When the reaction O-AlCl2* + OH → O-AlCl(OH)* + Cl (ligand's substitution by a radical; following O-H* + AlCl3 → O-AlCl2* + HCl; the grafted Al is bonded to one O and one OH of the surface) on low-cristobalite SiO2(101) carrying 4.9 single (Q³) SiOH groups per 100 Å² (simulation box cross-sectional area: 1.63 nm2) is calculated with RPBE//r2SCAN+rVV10 (remark: not checked against measurements), the relative energy of the TS (separated reactants = 0) is -0.61 eV and the back-reaction barrier from the surface-bound products is 0.17 eV.